Calculations on CsZnTlF₄ (I4mm) with r2SCAN+SOC yield a volume of 18.2 Å³ per atom.